AlNi<sub>3</sub>Fe<sub>3</sub>Sb (space group Amm2), +1.5% isotropic strain within the (001) plane | PBE | near-Fermi-level density of states (DOS, window half-width ≈ 0.2 eV) 0.830 states/eV per atom | near-E<sub>F</sub> spin polarization -35.29 % | maximum local spin moment 2.070 μ_B